{"formula": "ScZrCu2Ga2", "sg": "P-6m2", "xc": "PBEsol", "elastic constant C33 [GPa]": 134.1, "elastic constant C44 [GPa]": 71.01, "directionally averaged bare plasma frequency [eV]": 3.180, "ab-plane unscreened plasma frequency [eV]": 2.890, "bare c-axis plasma frequency ω_p,c [eV]": 3.692, "(ρλ)_avg over directions [10⁻¹⁶ Ω m²]": 13.68}
{"formula": "Sc8Zr2MgZn", "sg": "I4/mmm, tetragonal", "xc": "PBEsol", "elastic constant C33 [GPa]": 79.79, "elastic constant C44 [GPa]": 53.79, "Poisson's ratio (Hill)": 0.288, "v_L (polycrystal) [km s⁻¹]": 5.170, "v_t (polycrystal) [km s⁻¹]": 2.821, "Debye temperature derived from elastic moduli [K]": 333.5}
{"formula": "BaLaZn2Si2", "sg": "P-3m1", "xc": "HSE06", "elastic constant C33 [GPa]": 99.04, "elastic constant C44 [GPa]": 38.77, "Poisson's ratio (Hill)": 0.198, "v_L (polycrystal) [km s⁻¹]": 4.843, "v_t (polycrystal) [km s⁻¹]": 2.974, "Debye temperature derived from elastic moduli [K]": 335.2}
{"formula": "Mg4Ta2O9", "sg": "P6_3/m, hexagonal", "xc": "PBEsol", "elastic constant C33 [GPa]": 180.1, "elastic constant C44 [GPa]": 49.36, "Poisson's ratio (Hill)": 0.279, "v_L (polycrystal) [km s⁻¹]": 5.982, "v_t (polycrystal) [km s⁻¹]": 3.313, "Debye temperature derived from elastic moduli [K]": 492.7}